Calculated properties

Y₂Zr₃Si₄ (P2₁/c, No. 14)
functional: r2SCAN+rVV10
net magnetic moment: 0.00 μB per atom

MoCo (R3̄m, No. 166)
functional: r²SCAN
remark: the magnetic order is undecided
net magnetic moment: 0.57 μB per atom

YSc15Mo8O48 (Fmm2)
functional: r2SCANh
net magnetic moment: 0.00 μB per atom

MnGa₃₁Sb₂₄As₈ (Cm, No. 8)
functional: r2SCAN+rVV10
net magnetic moment: 0.07 μB per atom

Sr₅In₃ (I4/mcm, No. 140)
functional: revTPSS
net magnetic moment: 0.00 μB per atom

HgAu2GeTe2Se2 (C2)
functional: r2SCAN+rVV10
net magnetic moment: 0.00 μB per atom

Zr₃Ga₃C₅ (P6₃/mmc, No. 194)
functional: r²SCAN
net magnetic moment: 0.00 μB per atom

Gd₃Rh₂Tl₃ (P6̄2m, No. 189)
functional: r²SCAN
remark: the magnetic order is undecided
net magnetic moment: 0.91 μB per atom

Tl₂PbS₂ (P3̄m1, No. 164)
functional: r2SCAN+rVV10
net magnetic moment: 0.00 μB per atom

Y5SbTe4 (I4/m)
functional: PBEsol
net magnetic moment: 0.00 μB per atom

Y₂RhSi₂ (C2/m, No. 12)
functional: r2SCAN+rVV10
net magnetic moment: 0.12 μB per atom

Ti₃NbIr₂ (Pmmm, No. 47)
functional: r²SCAN
net magnetic moment: 0.00 μB per atom